First-principles data

Calculations on a C atom (bonded to 3 H and N; one of 8 alike) of intact adsorbed Zr(NMe2)4 on amorphous SiO2 with 4.1 OH per nm² (coverage 0.69 per nm²) with r2SCAN+rVV10 (remark: one small patch, and a learned potential made the glass; the surface is metastable, as it has a lower form; at best metastable, as a reacted form is lower) yield a shortest bond length C-H of 1.09 Å, a longest bond length C-H of 1.10 Å, a bond length C-N of 1.47 Å and a height above the adsorbate-free surface's top heavy atom of 1.1 Å.

With r2SCAN+rVV10, we obtain for a C atom (in C4H12N2Si; bonded to 3 H and N; C-N 1.48 Å; one of 2 alike) of reacted SiH2(NMe2)2 (split into C4H12N2Si (on O and Ru) and 2 × H (on Ru)) on Ru(0001) with a quarter monolayer of atomic oxygen adsorbed at hcp hollows in a (2×2) arrangement (adsorbed at an areal density of 0.99/nm²) (remark: other products may be lower) a shortest bond length C-H of 1.09 Å, a longest bond length C-H of 1.10 Å and a height above the adsorbate-free surface's top heavy atom of 1.7 Å.

With r2SCAN+rVV10, we obtain for a C atom (in C2H6Al; bonded to 3 H and Al; one of 2 alike) of reacted AlMe3 (split into C2H6Al (on O) and CH3 (on Al)) on a-Al$_{2}$O$_{3}$ functionalized with OH at 7.2 groups/nm² (adsorbed at an areal density of 0.90/nm²) (remark: one small patch, and a learned potential made the glass; the surface is metastable, as it has a lower form; other products may be lower) a shortest bond length C-H of 1.09 Å, a longest bond length C-H of 1.10 Å, a bond length C-Al of 1.96 Å and a height above the adsorbate-free surface's top heavy atom of 1.7 Å.

With r2SCAN+rVV10, we obtain for a C atom (in CH3; bonded to 3 H, and to 3 W of the surface; one of 2 alike) of reacted GaMe3 (split into CH3Ga (on W) and 2 × CH3 (on W)) on W(110) (clean surface) (adsorbed at an areal density of 0.88/nm²) (remark: other products may be lower) a shortest bond length C-H of 1.11 Å, a longest bond length C-H of 1.12 Å, a shortest bond length C-W (to the surface) of 2.24 Å, a longest bond length C-W (to the surface) of 2.46 Å and a height above the adsorbate-free surface's top heavy atom of 1.7 Å.

With r2SCAN+rVV10, we obtain for a C atom (bonded to 3 H and N; one of 2 alike) of intact adsorbed HNMe2 on amorphous HfO2 with 6.7 OH per nm² (coverage 0.84 per nm²) (remark: one small patch, and a learned potential made the glass) a shortest bond length C-H of 1.09 Å, a longest bond length C-H of 1.10 Å, a bond length C-N of 1.47 Å and a height above the adsorbate-free surface's top heavy atom of -0.2 Å.

With r2SCAN+rVV10, we obtain for a C atom (bonded to 3 H and Si; one of 2 alike) of intact adsorbed SiMe2(NMe2)2 on Mo(110) (clean surface) (adsorbed at an areal density of 0.89/nm²) (remark: at best metastable, as a reacted form is lower) a shortest bond length C-H of 1.09 Å, a longest bond length C-H of 1.10 Å, a bond length C-Si of 1.86 Å and a height above the adsorbate-free surface's top heavy atom of 3.2 Å.

Calculations on a C atom (bonded to 3 H and N; one of 6 alike) of intact adsorbed ZrCp(NMe2)3 on Ir(111) (clean surface) (adsorbed at an areal density of 0.98/nm²) with r2SCAN+rVV10 (remark: at best metastable, as a reacted form is lower) yield a shortest bond length C-H of 1.09 Å, a longest bond length C-H of 1.11 Å, a bond length C-N of 1.47 Å and a height above the adsorbate-free surface's top heavy atom of 2.8 Å.